First-principles data

At the r²SCAN+rVV10 level, a substrate-free film comprising 2 (111) cation planes of the cubic HfO2 crystal (P-43m) (clean slab) (remark: not checked against measurements; the film left that phase as it relaxed, and what it became depends on the search) shows an excess normal force per unit width per face along the 7.16 Å cell edge (positive in tension) of 6.08 N/m, an excess in-plane normal force per unit width per face perpendicular to the 7.16 Å cell edge (positive in tension) of 6.08 N/m and an absolute excess shear stress per surface along the 7.16 Å lattice vector of 0.01 N/m.